compound & system & theory & remark & ¹¹⁵In quadrupolar coupling constant C_Q [MHz] \\
\hline
indium gallium oxide (amorphous, 2 In per 1 Ga) & In atom (bonded to 5 O and 1 H; to 6 O without the defect; 1.86 Å from the defect) at an O vacancy holding one H (charge +1; as H on metal; the missing O was bonded to 2 In and 2 Ga; nearest metals In at 1.9 Å, Ga at 2.0 Å, In at 2.1 Å, Ga at 2.9 Å and Ga at 3.6 Å) & HSE06 on r2SCAN geometries & such values missed their lab check, which had only other elements; a learned potential made the glass; includes a lasting rearrangement of the glass & 157 \\
amorphous InGaZnO_x (In/Ga/Zn molar ratio 2/3/1) & In atom (bonded to 4 O at 2.01 to 2.12 Å), pristine, quenched model 6 & LAK on r2SCAN geometries & such values missed their lab check, which had only other elements; a learned potential made the glass & 201 \\